DFT results

Compound  Symmetry  Theory  Result
C15H17NO3  P21  r2SCAN+rVV10  electrons per atom (filled shells, N 2p) 3.2; band centre from the valence band top (filled shells, N 2p) -3.58 eV
Ca5Cu  C2/m  r2SCAN  electrons per atom (filled shells, Cu 3d) 9.9; band centre from the Fermi level (filled shells, Cu 3d) -2.80 eV
MgNpS3  P21/m  r2SCAN  electrons per atom (filled shells, Np 6d) 2.3; electrons per atom (filled shells, Np 5f) 3.9; band centre from the valence band top (filled shells, Np 5f) -1.39 eV; electrons per atom (filled shells, S 3p) 4.8; band centre from the valence band top (filled shells, S 3p) -2.73 eV
Rb3PuF6  C2  r2SCAN+U  electrons per atom (filled shells, F 2p) 5.7; band centre from the valence band top (filled shells, F 2p) -5.02 eV